{"compound": "ordered Zn0.5Hg0.5SnSe2", "space_group": "P2/m", "method": "GGA-PBEsol", "mean Zn-site bond distance (CN = 6) [Å]": 2.722}
{"compound": "Zn5SnS5Se", "space_group": "Pm", "method": "GGA-PBEsol", "mean Zn-site bond distance (CN = 6) [Å]": 2.794}